{"compound": "InGaZnO4 (amorphous, low density, 4.75 g/cm³)", "system": "In atom (bonded to 5 O; 2.75 Å from the defect) at an O vacancy holding two H (charge +2; as one H on metal and a hydroxyl; the missing O was bonded to 1 Ga and 2 Zn; nearest metals Ga at 1.8 Å, Zn at 2.5 Å, Zn at 2.8 Å, In at 3.1 Å and Ga at 3.7 Å)", "method": "r2SCAN", "remark": "such values missed their lab check, which had only other elements; a learned potential made the glass", "quadrupole coupling C_Q of ¹¹⁵In [MHz]": 198, "field-gradient asymmetry η": 0.63}